{"compound": "tetragonal Ta4MnSi (101)", "space_group": "P4/mcc", "system": "slab thickness = 7.8 Å", "method": "DFT (LDA)", "DOS within ~0.2 eV of EF [states/eV per atom]": 1.003}
{"compound": "AgIn5", "space_group": "P4/mmm", "system": "(110) surface, 4.6 Å film", "method": "r²SCAN+rVV10", "DOS within ~0.2 eV of EF [states/eV per atom]": 0.596}
{"compound": "orthorhombic AgCu9 (110)", "space_group": "Pmmm", "system": "slab thickness = 6.3 Å", "method": "WC", "remark": "doubtful", "DOS within ~0.2 eV of EF [states/eV per atom]": 0.299}
{"compound": "orthorhombic SrPd5Bi2", "space_group": "Immm", "method": "DFT-HSE06", "DOS within ~0.2 eV of EF [states/eV per atom]": 0.325}
{"compound": "tetragonal ScNi2Cu4 (101)", "space_group": "I4/mmm", "system": "slab thickness = 7.4 Å", "method": "DFT (LDA)", "DOS within ~0.2 eV of EF [states/eV per atom]": 0.688}
{"compound": "tetragonal Ta5W3 (110)", "space_group": "P4/mmm", "system": "slab thickness = 9.1 Å", "method": "optB88-vdW", "DOS within ~0.2 eV of EF [states/eV per atom]": 0.915}
{"compound": "orthorhombic RuCo2Ni2Al5 (010)", "space_group": "Amm2", "system": "slab thickness = 8.0 Å", "method": "DFT-r2SCAN", "DOS within ~0.2 eV of EF [states/eV per atom]": 0.518, "spin polarization ratio near the Fermi energy [%]": -5.02, "largest on-site spin moment [Bohr magnetons]": 1.115}
{"compound": "monoclinic SrSb2 (010)", "space_group": "P2_1/m", "system": "slab thickness = 13.0 Å", "method": "DFT-HSE06", "DOS within ~0.2 eV of EF [states/eV per atom]": 0.266}
{"compound": "orthorhombic SrCaAuAl (110)", "space_group": "Amm2", "system": "slab thickness = 10.9 Å", "method": "DFT-PBEsol", "DOS within ~0.2 eV of EF [states/eV per atom]": 0.786}
{"compound": "monoclinic Zr2NbTe6", "space_group": "C2/m", "system": "sheet, 1L nanosheet", "method": "DFT (LDA)", "DOS within ~0.2 eV of EF [states/eV per atom]": 0.550}
{"compound": "rhombohedral CoNi2Al4 (0001)", "space_group": "R-3m", "system": "slab thickness = 19.4 Å", "method": "vdW-DF-cx", "DOS within ~0.2 eV of EF [states/eV per atom]": 0.224}
{"compound": "Pd3NiCu2", "space_group": "P4/mmm", "method": "HISS", "DOS within ~0.2 eV of EF [states/eV per atom]": 0.257, "spin polarization ratio near the Fermi energy [%]": -35.70, "largest on-site spin moment [Bohr magnetons]": 1.022}
{"compound": "YNi2Ge", "space_group": "P63/mmc", "system": "(10-10) surface, 7.0 Å film", "method": "DFT-HSE06", "DOS within ~0.2 eV of EF [states/eV per atom]": 0.485}
{"compound": "tetragonal Ti5Pd3 (110)", "space_group": "P4/mmm", "system": "slab thickness = 10.2 Å", "method": "DFT-PBEsol", "DOS within ~0.2 eV of EF [states/eV per atom]": 1.119}
{"compound": "orthorhombic ordered ZrIn0.5Al0.5 (110)", "space_group": "Pmmm", "system": "slab thickness = 10.0 Å", "method": "DFT-PBEsol", "DOS within ~0.2 eV of EF [states/eV per atom]": 0.951}
{"compound": "tetragonal MoGeSi (101)", "space_group": "P4/nmm", "system": "slab thickness = 12.4 Å", "method": "vdW-DF3-opt2", "DOS within ~0.2 eV of EF [states/eV per atom]": 0.391}